First-principles data

Calculations on Nb5CN4 (P-6m2) with MACE-MPA-0 (machine-learned potential) (remark: without LO-TO splitting) yield an ω_max(Γ) of 548 cm-1.

Calculations on cubic LiMgPdSn (F-43m) with PET-OMat-S (machine-learned potential) (remark: without LO-TO splitting) yield an ω_max(Γ) of 332 cm-1.

Calculations on tetragonal AgNaO (P4/mmm) (at a pressure of 2.5 GPa) with PET-OMAD-S (machine-learned potential) (remark: without LO-TO splitting) yield an ω_max(Γ) of 630 cm-1.

With GGA-PBEsol, we obtain for rhombohedral double perovskite Ba2BiSbO6 ((10-10) biaxial strain, ε∥ = +1.6%, ε⊥ = 0) (remark: without LO-TO splitting) an ω_max(Γ) of 626 cm-1.

Calculations on cubic GaNi2Al (Fm-3m) with vdW-DF-cx (remark: without LO-TO splitting) yield an ω_max(Γ) of 310 cm-1.

Calculations on orthorhombic In3Ga2N4As (Imm2) with PET-OMat-S (machine-learned potential) (remark: without LO-TO splitting) yield an ω_max(Γ) of 539 cm-1.

Calculations on trigonal HgZn3Te4 (P3m1) with r2SCAN meta-GGA (remark: without LO-TO splitting) yield an ω_max(Γ) of 190 cm-1.

With PET-OMat-S (machine-learned potential), we obtain for orthorhombic NbRuCo (Imma) (remark: without LO-TO splitting) an ω_max(Γ) of 323 cm-1.